Simulation summary

r2SCAN gives a (001) slab of monoclinic Ca3MoO6 (calcium molybdenum oxide) in P21/c a γ_surf of 1.0 J m-2.
r2SCAN predicts that a (01-18) slab of rhombohedral Hf3CN in R3m has a γ_surf of 2.0 J m-2.
PBEsol predicts that a (211) slab of cubic Ni3AuN (nickel gold nitride) in Pm-3m has a γ_surf of 2.0 J m-2.
r2SCAN predicts that a (010) slab of orthorhombic NaYSiO4 in Pnma (remark: may be polar) has a γ_surf of 1.4 J m-2.